With SevenNet-0+D3(BJ) (machine-learned potential), we obtain for GeSi$_2$N$_4$ [Pm] (ε_[001] = -1%, uniaxial) an average volume per atom of 11.0 Å³/atom.

With AM05, we obtain for RbZn$_2$BO$_3$H$_2$ [R32] an average volume per atom of 14.8 Å³/atom.

Calculations on gold bismuth scandium oxide (Au$_2$BiScO$_4$) [P$\bar{3}$m1] (ε$_{biax}$ = -0.75% in the (0001) plane) with AM05 yield an average volume per atom of 15.8 Å³/atom.

With CHGNet 0.3.0 (machine-learned potential), we obtain for titanium indium aluminum oxide (Ti$_4$InAlO$_2$) [P$\bar{6}$m2] (ε$_{biax}$ = -1.6% in the (10$\bar{1}$0) plane) an average volume per atom of 14.0 Å³/atom.